Computed values

[r²SCAN] LiMg2Ni in Fm-3m: mass per unit volume = 3.02 g/cm3, energy above the convex hull of competing phases = 34 meV per atom, atomization energy per atom = 2.48 eV per atom, electronic density of states at the Fermi level N(E_F) = 0.47 per eV per atom
[r²SCAN+D4] Al3SbTe3 in Pmm2: total magnetic moment per atom = 0.00 Bohr magnetons per atom
[r²SCAN] PaTaC2 in R-3m: shear modulus G = 155 GPa, Young's modulus E = 385 GPa
[r²SCAN] MgTa2N in P6_3/mmc: shear modulus G = 74 GPa, Young's modulus E = 191 GPa